Simulation summary

We ran r²SCAN+U on Cu7Mn11O24 (C2/m) and found that its mean Bader charge on copper atoms is 0.93 e, its mean Bader charge on manganese atoms is 1.90 e and its mean Bader charge on oxygen atoms is -1.14 e.

We ran DFT (r2SCAN) on Sc2As (P-62m) and found that its reflectance at a wavelength of 450 nm is 33 %, its reflectance at a wavelength of 550 nm is 39 %, its reflectance at a wavelength of 633 nm is 50 % and its reflectance at a wavelength of 650 nm is 51 %.

We ran r²SCAN+U on BaAgFeF7 (Cc) and found that its fluorine 2p occupation number per atom is 5.7 and its F 2p-band center vs. VBM (occupied states) is -2.97 eV.

When Ti4TaNi5Sn5 (R3m) is calculated with DFT (r2SCAN), the average atomic basin volume of titanium from Bader analysis is 11.3 Å³, the average atomic basin volume of tantalum from Bader analysis is 16.2 Å³, the average atomic basin volume of nickel from Bader analysis is 16.7 Å³ and the average atomic basin volume of tin from Bader analysis is 22.8 Å³.

When Rb2U3O8(TeO3)2 (P-1) is calculated with DFT (r2SCAN), the electric field gradient Vzz at Rb is 1.58 ×10²¹ V/m², the Rb-site field-gradient asymmetry parameter is 0.64, the size of the Rb NMR quadrupolar coupling CQ is 5.11 MHz, the highest pure quadrupole resonance frequency of rubidium is 2.72 MHz, the electric field gradient Vzz at Te is -49.5 ×10²¹ V/m² and the Te-site field-gradient asymmetry parameter is 0.23.

When LiLa2Ir4Ge3 (P-4m2) is calculated with DFT (r2SCAN), the germanium 4s occupation number per atom is 1.4, the centre of gravity of the occupied Ge 4s states with respect to the Fermi energy is -9.52 eV, the germanium 4p occupation number per atom is 2.8 and the centre of gravity of the occupied Ge 4p states with respect to the Fermi energy is -3.96 eV.

We ran DFT (r2SCAN) on CoPtAl2 (P4/mmm) and found that its mean Bader charge on cobalt atoms is -1.87 e, its mean Bader charge on platinum atoms is -2.17 e and its mean Bader charge on aluminum atoms is 2.02 e.

We ran DFT (r2SCAN) on Sc5Ru4Pt (P4/mmm) and found that its heat of formation is -0.76 eV/atom.

We ran DFT (r2SCAN) on Ta2FeIr9 (P4/mmm) and found that its shear modulus is 199 GPa, its modulus of elasticity is 498 GPa, its Poisson's ratio σ is 0.25, its density is 20.5 g/cm3, its bulk modulus is 333 GPa and its AU is 0.39.

We ran r²SCAN+rVV10 on Sr2PI (R-3m) and found that its shortest Sr–P bond length is 3.01 angstrom and its shortest Sr–I bond length is 3.51 angstrom.

When Sr3Al3Ge2SbO14 (P321) is calculated with DFT (r2SCAN), the distance to the convex hull is 0.0 meV/atom, the cohesive energy per atom is 5.65 eV/atom, the density is 4.59 g/cm3 and the formation energy per atom including spin-orbit coupling is -2.765 eV/atom.

When Mn2InTaO6 (R3) is calculated with r²SCAN+U, the elastic constant C15 is -6.0 GPa.

We ran DFT (r2SCAN) on Cu6GaO8Cl (Fm-3m) and found that its size of the Ga NMR quadrupolar coupling CQ is 14.7 MHz, its highest pure quadrupole resonance frequency of gallium is 8.07 MHz, its electric field gradient Vzz at Cl is 0.45 ×10²¹ V/m², its Cl-site field-gradient asymmetry parameter is 0.43, its size of the Cl NMR quadrupolar coupling CQ is 0.883 MHz and its highest pure quadrupole resonance frequency of chlorine is 0.455 MHz.

When VCuSb (P4/nmm) is calculated with DFT (r2SCAN), the elastic constant C11 is 129 GPa, the elastic constant C12 is 76.8 GPa, the elastic constant C13 is 57.8 GPa, the elastic constant C33 is 196 GPa, the elastic constant C44 is 56.1 GPa and the elastic constant C66 is 56.3 GPa.

We ran DFT (r2SCAN) on Pd2Pt7GaSb2 (Cmmm) and found that its electric field gradient Vzz at Pd is -8.27 ×10²¹ V/m², its Pd-site field-gradient asymmetry parameter is 0.51, its size of the Pd NMR quadrupolar coupling CQ is 132 MHz, its highest pure quadrupole resonance frequency of palladium is 37.8 MHz, its electric field gradient Vzz at Ga is 1.32 ×10²¹ V/m² and its Ga-site field-gradient asymmetry parameter is 0.17.

We ran DFT (r2SCAN) on HfRu2IrB (P4/mmm) and found that its cell volume per atom is 13.8 Å³ per atom.